Calculated properties

At the AFQMC level, BaI2 [I4/mmm] shows a cohesive energy of 3.652 eV/atom. Experimentally, BaI2 (Pnma) has a cohesive energy of 236.3 kcal/mol.